{"formula": "CaYNi₈C₂", "sg": "P6/mmm, hexagonal", "xc": "DFT-r2SCAN", "absorptive part of the interband relative permittivity at 3 eV": 12, "absorptive part of the interband relative permittivity at 5 eV": 7.6}
{"formula": "FeCoZnGe", "sg": "I-4m2", "xc": "DFT-r2SCAN", "absorptive part of the interband relative permittivity at 0.5 eV": 20, "absorptive part of the interband relative permittivity at 0.75 eV": 29, "absorptive part of the interband relative permittivity at 1 eV": 33, "absorptive part of the interband relative permittivity at 1.25 eV": 32, "absorptive part of the interband relative permittivity at 1.5 eV": 32, "absorptive part of the interband relative permittivity at 2 eV": 21}
{"formula": "Y3Ga2Sn3", "sg": "Cmcm", "xc": "DFT-r2SCAN", "absorptive part of the interband relative permittivity at 3 eV": 19, "absorptive part of the interband relative permittivity at 5 eV": 9.3}
{"formula": "Ta2NbRu", "sg": "P4/mmm", "xc": "DFT-r2SCAN", "absorptive part of the interband relative permittivity at 0.5 eV": 67, "absorptive part of the interband relative permittivity at 0.75 eV": 57, "absorptive part of the interband relative permittivity at 1 eV": 46, "absorptive part of the interband relative permittivity at 1.25 eV": 40, "absorptive part of the interband relative permittivity at 1.5 eV": 34, "absorptive part of the interband relative permittivity at 2 eV": 24}
{"formula": "Mg₄In₂Ga₃", "sg": "C2/m, monoclinic", "xc": "DFT-r2SCAN", "absorptive part of the interband relative permittivity at 0.5 eV": 160, "absorptive part of the interband relative permittivity at 0.75 eV": 103, "absorptive part of the interband relative permittivity at 1 eV": 64, "absorptive part of the interband relative permittivity at 1.25 eV": 44, "absorptive part of the interband relative permittivity at 1.5 eV": 35, "absorptive part of the interband relative permittivity at 2 eV": 22}
{"formula": "Y₃Rh₂AuZn₃", "sg": "P6̄2m, hexagonal", "xc": "DFT-r2SCAN", "absorptive part of the interband relative permittivity at 3 eV": 14, "absorptive part of the interband relative permittivity at 5 eV": 6.1}
{"formula": "Ba2ZnTcO6", "sg": "Fm-3m", "xc": "DFT-r2SCAN", "absorptive part of the interband relative permittivity at 0.5 eV": 1.2, "absorptive part of the interband relative permittivity at 0.75 eV": 0.08, "absorptive part of the interband relative permittivity at 1 eV": 0.00, "absorptive part of the interband relative permittivity at 1.25 eV": 0.00, "absorptive part of the interband relative permittivity at 1.5 eV": 0.00, "absorptive part of the interband relative permittivity at 2 eV": 1.3}
{"formula": "YCuAg₂", "sg": "Cmcm, orthorhombic", "xc": "DFT-r2SCAN", "absorptive part of the interband relative permittivity at 0.5 eV": 40, "absorptive part of the interband relative permittivity at 0.75 eV": 32, "absorptive part of the interband relative permittivity at 1 eV": 41, "absorptive part of the interband relative permittivity at 1.25 eV": 29, "absorptive part of the interband relative permittivity at 1.5 eV": 20, "absorptive part of the interband relative permittivity at 2 eV": 12}
{"formula": "ScZr2Ni4Ge2Si2", "sg": "Immm", "xc": "DFT-r2SCAN", "absorptive part of the interband relative permittivity at 3 eV": 15, "absorptive part of the interband relative permittivity at 5 eV": 11}
{"formula": "zeta-Cu₁₀Sn₃", "sg": "P6₃/m, hexagonal", "xc": "DFT-r2SCAN", "absorptive part of the interband relative permittivity at 0.5 eV": 67, "absorptive part of the interband relative permittivity at 0.75 eV": 25, "absorptive part of the interband relative permittivity at 1 eV": 15, "absorptive part of the interband relative permittivity at 1.25 eV": 24, "absorptive part of the interband relative permittivity at 1.5 eV": 36, "absorptive part of the interband relative permittivity at 2 eV": 19}
{"formula": "Ta₄Ru₅Zn", "sg": "P4/mmm, tetragonal", "xc": "DFT-r2SCAN", "absorptive part of the interband relative permittivity at 3 eV": 28, "absorptive part of the interband relative permittivity at 5 eV": 14}
{"formula": "ZrPd₉Al₂", "sg": "P4/mmm, tetragonal", "xc": "DFT-r2SCAN", "absorptive part of the interband relative permittivity at 3 eV": 13, "absorptive part of the interband relative permittivity at 5 eV": 6.5}